DFT results

crystal & case & method & remark & result \\
\hline
gas-phase ion-pair formation e⁻ + ZrCl4(NMe3) → ZrCl3(NMe3)⁺ + Cl⁻ + e⁻ & - & B2GP-PLYP-D3(BJ)//ωB97X-D3(BJ) & not checked against measurements & thermodynamic threshold (T = 0 K) 6.92 eV \\
zincite (zinc monoxide) & N–Cu complex (N$_{O}$–Cu$_{Zn}$), charge +2, spin 1, about Cs symmetry, nucleus: Zn with 4 O at 1.92 to 2.11 Å, 2.72 Å from the atom with the most spin, mean of 2 alike & r2SCAN on HSE06 geometries & the isotropic part lacks core polarization & isotropic part of the zinc-67 hyperfine coupling 2.73 MHz; axial hyperfine parameter b(⁶⁷Zn) (where A∥ = a + 2b) 0.73 MHz \\